DFT results

O_i point defect near the interface of a-ZrO₂ on a-Al₂O₃, 2.6 Å into the amorphous Al2O3 from interface 2, bonded to 2 Al + 1 O at charge +2, bonded to 3 Al at charge -2, Fermi level at the VBM of amorphous ZrO2, against O2 molecules
functional: DFT-r2SCAN
remark: one site in one model; not checked against measurements
ΔHf (q = +1): 0.86 eV
ΔHf (q = 0): 1.05 eV

tetragonal (P42/nmc) HfO2 with Sc on 12.5% of the cation sites and compensating vacancies on 3.12% of the O sites, clamped to the polar phase's (001) plane at 0% biaxial strain, in its own lowest orientation, one quasi-random Hf28Sc4O62 cell
functional: DFT-PBEsol
remark: not checked against measurements; the tetragonal cell is distorted, and is tetragonal only on average
average high-frequency dielectric constant ε∞: 5.05

amorphous In-Zn oxide (In:Zn = 2:1), Zn atom (bonded to 4 O at 1.90 to 2.05 Å), defect-free, quenched sample 5
functional: LAK on r2SCAN geometries
remark: such values missed their lab check; a learned potential made the glass
zinc-67 quadrupolar coupling C_Q: -12.9 MHz

SiH₂I₂ on Si-terminated Mo₃Si(110) with 8.9 Cl atoms per nm² preadsorbed, 1.35 nm² cell
functional: rev-vdW-DF2
remark: it may split as it lands
longest I-Si bond length in the adsorbate: 2.46 Å
length of the Si–H bond in the adsorbed state: 1.49 Å

CH₃* on Si-terminated tetragonal MoSi₂(112) precovered with 16.9 Si*/nm², 1.24 nm² cell
functional: rev-vdW-DF2
remark: the surface itself rearranges; the layer rearranges into a lower form than its reference; the layer has a lower arrangement that the search missed
net Bader charge of the adsorbate: -0.64 e
ΔΦ (after minus before adsorption): -0.43 eV
highest harmonic vibrational frequency of the adsorbate: 3021 1/cm

Si dangling bond (backed by three Si) with added SH near the HfO₂/Si(001) interface, 0.7 Å into the Si from interface 2, the lower (001) face of Si against HfO2
functional: DFT-r2SCAN
remark: one site in one model; the passivant also bonds to other atoms; its depth differs with its charge; this method missed its lab check
r(S-H) at charge 0: 1.351 Å
ν̃_harm(S-H), charge state 0: 2601 1/cm
S-H stretch wavenumber with anharmonic correction, charge 0: 2495 1/cm
harmonic S-D stretch wavenumber at charge state 0: 1867 1/cm
anharmonic fundamental S–²H stretch wavenumber, charge state 0: 1813 1/cm

clean Cu(111) surface, surface Cu atom (bonded to 9 Cu, and to Cl of the adsorbate; level with the adsorbate-free surface's top heavy atom; one of 3 alike) beside the adsorbed product of the step TaCl5 → TaCl4* + Cl*, coverage 1.14 per nm²
functional: r2SCAN+rVV10
remark: the product may have lower forms
smallest bond length d(Cu–Cu): 2.46 Å
longest Cu–Cu bond: 2.61 Å
copper–chlorine bond distance to the adsorbate: 2.33 Å

4H-SiC (P6₃mc), Ti(Si)–Mg(Si), on the quasi-cubic site of Si and the quasi-cubic site of Si, net spin 1 μB at charge -1 and 0 μB at charge -2
functional: DFT-r2SCAN
remark: such barriers missed their lab check, and real ones can be far lower
ΔEb for electron capture, q = -1 (classical, from potential energy curves along the configuration coordinate): 1.29 eV
ΔEb for e⁻ capture (Marcus), initial charge state -1: 2.04 eV
Marcus activation energy for hole capture by the defect in charge state -2: 0.28 eV

Mn-decorated Σ13(431)/[1̄11] STGB in bcc-Mo, substituting for Mo, 0.99 solute atoms per nm²
functional: DFT (LDA)
remark: the functionals differ on the solute's moment
magnetic moment at the Mn solute site: 0.00 Bohr magnetons

the reaction Ir(EtCp)(cod)* + O* → Ir(cyclo[C(CHCH3)CHCHCHCH])(cod)* + OH* on Ir(211) precovered with 7.7 O per nm², 1.82 nm² cell, cod: 1,5-cyclooctadiene
functional: rev-vdW-DF2
remark: this method missed its lab check on clean surfaces' barriers; the clean surface was searched harder than the layer; it binds differently on the clean surface; the clean surface's cell may differ in width
change in transition-state energy from the clean surface, with both energies relative to the gas: 2.30 eV

alpha-Ga2O3 (R-3c), interstitial Pd
functional: DD-RSH-CAM
remark: a lower state may be missing; less sure for a partly filled d or f shell; the host's gap may be too wide; the guest may have taken a host atom's site; this method missed its lab check
charge-state transition level (4+/3+) referenced to the VBM: 2.26 eV
charge-state transition level (4+/3+) under the CBM: 3.64 eV

non-crystalline In–Ga–Zn oxide with [In]:[Ga]:[Zn] = 2:1:2, Zn atom (bonded to 4 O; 2.39 Å from the defect) at interstitial H (charge +1; as a hydroxyl; nearest metals Zn at 2.4 Å, Zn at 2.4 Å, In at 2.5 Å, In at 2.6 Å and Ga at 2.7 Å)
functional: HSE06 on r2SCAN geometries
remark: such values missed their lab check; a learned potential made the glass
zinc-67 quadrupolar coupling C_Q: -17.4 MHz

elementary step SiH₃CH₃* → CH₃* + SiH₃* on the Si-terminated tetragonal WSi₂(112) slab bearing 16.9 F per nm², 1.24 nm² cell
functional: harmonic transition-state theory on rev-vdW-DF2
remark: this method missed its lab check on clean surfaces' barriers; the layer has a lower arrangement that the search missed; the barrier may be too high, as the path starts above the reactants' lowest state; the surface itself rearranges; counts from the reactant's rearranged layer; the top may be too high, as its layer is in a higher form than the reactant's; may include a further rebuilding of the surface; only an estimate, as no saddle converged
log10 of the probability of reaction per impinging gas molecule at 300 °C, provided the layer does not block it: -52.7

adsorbed NH₂ on a bare α-Al₂O₃ (11̄02) surface, coverage 0.82 per nm², intact
functional: rev-vdW-DF2//r2SCAN+rVV10
remark: not checked against measurements
adsorbate binding energy Eb (more negative = stronger binding): -1.52 eV

α-cristobalite SiO₂(101) surface with 4.9 single silanol groups per nm², band of the bend of CH bonded to two C and Hf (mixed with the C-C stretch of CH bonded to two C and Hf; the 3rd highest in wavenumber of 7 such; 3 modes per cell) at the reacting site after the step O-H* + Hf(MeCp)2Me(OMe) → O-Hf(MeCp)Me(OMe)* + MeCpH, 1.6 nm² cell
functional: DFT-PBEsol
remark: not checked against measurements; the product may have lower forms
infrared intensity I⊥ (per cell, field perpendicular to the surface plane): 2.8 km/mol

(110) face of GaAs with no preadsorbed species, etch step NF3(g) → F (on 1 Ga) + NF2 (on 1 As) (NF3 breaking its N-F bond), 1.35 nm² cell
functional: r2SCAN+rVV10
remark: not checked against measurements
intrinsic activation barrier (referenced to the adsorbed reactants): 0.12 eV
ETS (relative to separated reactants): -0.12 eV
activation energy of the reverse reaction: 1.99 eV
Ea,overall (largest value of later-state energy minus earlier-state energy): 0.12 eV

ZB InP, Nᵢ center, neutral, 1 unpaired electron, 1e20 defects/cm³
functional: HSE06 (partly with r2SCAN force constants) + T-matrix and Boltzmann transport
remark: the same calculation in r2SCAN missed its lab check; leaves out scattering by the defect's spin or reorientation; from a small supercell, whose images affect the defect strongly; rough, as an atom is too loosely held to be harmonic
lattice thermal conductivity at 300 K with a boundary scattering length of 20 nm: 3.92 W/m-K
lattice thermal conductivity at 300 K with a boundary scattering length of 100 nm: 8.63 W/m-K
lattice thermal conductivity at 300 K with a boundary scattering length of 1000 nm: 16.4 W/m-K

dissociation of aqueous [Mg(C₂O₄)(H₂O)₄] into H⁺ and [Mg(C₂O₄)(OH)(H₂O)₃]⁻, ligand, in any protonation state: oxalate
functional: ωB97M-V/SMD//B3LYP-D4 with 12 explicit outer waters
remark: this method missed its lab check; the method's mean absolute error on like measurements is 1.6 log units
negative base-10 logarithm of the acid dissociation constant at 25 °C: 12.3
ΔrG⦵(25 °C): 70.3 kJ mol⁻¹

non-crystalline In–Ga–Zn oxide with [In]:[Ga]:[Zn] = 5:1:6, O atom (bonded to 1 In and 3 Zn; 3.95 Å from the defect) at an O vacancy with one H 2.1 Å away (charge -1; as H on metal; the missing O was bonded to 2 In and 2 Zn; the metals nearest to the vacant site are In at 1.4 Å, Zn at 2.2 Å, Zn at 2.6 Å, Zn at 2.7 Å and In at 2.7 Å)
functional: DFT-r2SCAN
remark: such values missed their lab check; a learned potential made the glass; the structure isn't a minimum in HSE06; it may ionize in a larger cell; metals trap two of the electrons, and in HSE06 such forms are almost never as stable as charge +1
¹⁷O C_Q: 2.57 MHz
ηQ: 0.50

amorphous gallium-zinc oxide (2:1 Ga:Zn), O atom (of a hydroxyl; neighbours Ga at 2.00 Å (which has 5 O), Ga at 2.14 Å (5 O), Zn at 2.15 Å (4 O); H at 0.976 Å; 0.98 Å from the defect) at interstitial H (charge -1; as a hydroxyl; nearest metals Ga at 2.5 Å, Zn at 2.6 Å, Ga at 2.7 Å, Zn at 2.7 Å and Zn at 2.9 Å)
functional: LAK on r2SCAN geometries
remark: such values missed their lab check; a learned potential made the glass; metals trap two of the electrons; includes a lasting rearrangement of the glass
¹⁷O C_Q: -5.97 MHz
ηQ: 0.43

C on Ga's site near the interface of Al2O3 on GaN(0001), 1.3 Å into the GaN from interface 1, the Ga face, (0001), of GaN against Al2O3
functional: HISS
remark: one site in one model; one charge is only metastable; the same calculation in HSE06 missed its lab check
E(0/-1) − EV, with EV of GaN: 4.20 eV

zinc-blende ZnS (F-43m), N on S's site, net spin 1 μB at charge +2 and 0 μB at charge +1
functional: DD-r2SCAN
remark: it has rearranged away from the named sites; from an extrapolated curve; such barriers missed their lab check, and real ones can be far lower
ΔEb for e⁻ capture (Marcus), initial charge state +2: 1.93 eV
Marcus activation energy for hole capture by the defect in charge state +1: 0.09 eV

otherwise clean silicon(001)-2×1, strained by +3.0% in-plane, reaction SiH3* → SiH2* + H* (decomposition of an adsorbed fragment; the group's H moves to a surface Si atom that is two bonds from its site) at the two atoms of one dimer (Si-SiH3 and Si-H), 2.51 nm² cell
functional: r2SCAN+rVV10
remark: this method missed its lab check on barriers; a bare dimer is flat rather than buckled in some state; a spin crossing wasn't calculated; on this stretched face a flat dimer may be lower
energy barrier measured from the start of the path: 0.86 eV

unfunctionalized NiAl(110), ordered monolayer of the thiol C12H23F3S (R-SH → RS* + ½ H2, R = 12,12,12-trifluorododecyl)
functional: BEEF-vdW on rev-vdW-DF2 geometries
remark: not checked against measurements; a small difference, which magnifies errors
grafting energy per additional molecule between grafting densities of 2.89 and 3.46 nm⁻² (negative = favourable): -2.4 eV
grafting energy per additional molecule between grafting densities of 3.46 and 4.33 nm⁻² (negative = favourable): -1.2 eV